First-principles data

* ordered Y<sub>2</sub>Al<sub>0.5</sub>Ga<sub>0.5</sub>N<sub>3</sub> in C2/m: optB88-vdW electron effective mass 0.34 m_e
* Ca<sub>4</sub>N<sub>2</sub>HBr in R-3m: TASK electron effective mass 0.82 m_e
* Ga<sub>2</sub>S<sub>5</sub> in C2/m: MGGAC electron effective mass 0.40 m_e
* MgCd2Zn2O5 in Imm2: r²SCAN electron effective mass 0.19 m_e
* Pb<sub>5</sub>SnTe<sub>6</sub> in C2/m: DFT-LDA (remark: doubtful) electron effective mass 0.11 m_e
* K<sub>3</sub>PS<sub>4</sub> in I-43m: TASK electron effective mass 0.85 m_e
* PbHg<sub>3</sub>ZnS<sub>5</sub> in R3m: HSE electron effective mass 0.14 m_e
* B<sub>7</sub>NP<sub>6</sub> in I-4m2: r²SCAN electron effective mass 0.34 m_e
* ordered Cs<sub>0.5</sub>Rb<sub>0.5</sub>K<sub>0.25</sub>Na<sub>0.75</sub>S in Fmm2: GGA-PBEsol electron effective mass 0.28 m_e
* Zn2ZrO4 in Imma: vdW-DF electron effective mass 0.33 m_e
* Cs2CaI4 in I4/mmm: DFT-LDA electron effective mass 0.32 m_e
* SrSn<sub>4</sub>Se<sub>5</sub> in Immm: r²SCAN electron effective mass 0.15 m_e
* Tl<sub>2</sub>MnCl<sub>5</sub>Br in I4mm: SCAN+rVV10 electron effective mass 0.84 m_e
* Mg4ZnCdS6 in C2/m: WC (remark: doubtful) electron effective mass 0.30 m_e
* Sc4O4I3Br in Cm: rVV10 electron effective mass 1.77 m_e
* Ba2La2Cu2S4TeSe in Amm2: vdW-DF2 electron effective mass 0.93 m_e